Calculated properties

formula	space group	theory	incompressibility [GPa]
scandium tin oxide (Sc6Sn2O)	P-3m1, no. 164	DFT-r2SCAN	85
CuTl2As	Cmcm	DFT-r2SCAN	24
holmium manganese germanide (HoMn2Ge2)	I4/mmm, no. 139	DFT-r2SCAN	87
scandium germanide (Sc5Ge2)	C2/c, no. 15	r2SCAN+rVV10	77
TiV7 intermetallic	R-3m, no. 166	DFT-r2SCAN	123
terbium ruthenium boride (TbRu3B2)	P6/mmm, no. 191	DFT-r2SCAN	237
FeNb3S6	P6322	DFT-r2SCAN	83
ordered In0.5Al0.5Se	I4/mcm, no. 140	DFT-r2SCAN	34
cadmium zinc manganese oxide (Cd24Zn7MnO32)	Cm, no. 8	DFT-r2SCAN	115
potassium gadolinium iodide (K3GdI6)	C2, no. 5	r2SCAN+rVV10	8
NiNbO4	C2/m	DFT-r2SCAN	171
Nb6Zn7 intermetallic	R-3m, no. 166	DFT-r2SCAN	162
double perovskite MnCoNd2O6	-	r2SCAN+U	174
erbium rhodium germanide (Er2Rh12Ge7)	P-6, no. 174	DFT-r2SCAN	187
tungsten nickel boride (W3NiB3)	Cmcm, no. 63	DFT-r2SCAN	352
CBTS (BaCu2SnS4)	P3121, no. 152	DFT-r2SCAN	59
Mg2Si2AsP3	C2	r2SCAN+rVV10	77
HfNi2	I4/mmm	DFT-r2SCAN	173
YVB4	Pbam	DFT-r2SCAN	214